formula, space group, case, functional, remark, result
W2TiMoSe8, Pmm2, -, rVV10, -, density of states within about 0.4 eV of the Fermi energy 0.372 states/eV per atom; isotropic shear modulus μ (Hill approximation) 27.84 GPa; aggregate Young's modulus Y (VRH) 70.16 GPa; Poisson's ratio (Voigt–Reuss–Hill average) 0.260
Ta2W2MoN5, P3m1, +1.6% axial strain in the [0001] direction, DFT (PBEsol), -, unit-cell edge length a 2.870 Å; cell length c 14.49 Å; ρ_calc 14.39 g cm⁻³; average nearest-neighbor distance 2.184 Å; shortest N nearest-neighbour distance 2.155 Å; largest N–ligand distance in the first coordination shell 2.235 Å
Al4SeS5, Cm, -, rVV10, -, formation energy from the elements -1.1 eV/atom
BeHgMnTe3, Imm2, -, DFT (PBEsol), not the ground state, isotropic shear modulus μ (Hill approximation) 16.53 GPa; aggregate Young's modulus Y (VRH) 44.46 GPa; largest single-site spin moment (m_max) 4.296 μB; Poisson's ratio (Voigt–Reuss–Hill average) 0.345; vL (polycrystal) 3.336 km/s; polycrystalline transverse sound velocity 1.623 km/s
Ti2VAlC2, P63mc, -, PET-OMat-S (machine-learned potential), -, isotropic shear modulus μ (Hill approximation) 121.7 GPa; aggregate Young's modulus Y (VRH) 292.2 GPa; elastic stiffness c11 336.2 GPa; elastic stiffness c12 86.59 GPa; elastic stiffness c13 84.13 GPa; elastic stiffness c33 286.8 GPa
GaAlNP, P2221, -, HSE06 hybrid DFT, doubtful: it includes the strain energy of another functional's geometry, formation energy from the elements -0.5 eV/atom
MnZrF6, R-3, -, DFT-LDA, -, largest single-site spin moment (m_max) 4.854 μB
Cs2NaFeCl6 double perovskite, Fm-3m, +2.25% shear strain between [001] and [110], HSE06 hybrid DFT, -, magnetic moment 0.5 μB/atom